Simulation summary

PBE0-D3(BJ) predicts that gaseous Cu(hfac) (hfac: hexafluoroacetylacetonato) has a coordination bond length Cu-O, central atom to ligand of 1.897 Å, an intrinsic atomic orbital (IAO) charge of the central Cu atom of 0.76 e and a net Bader charge on the Cu center of 0.74 e.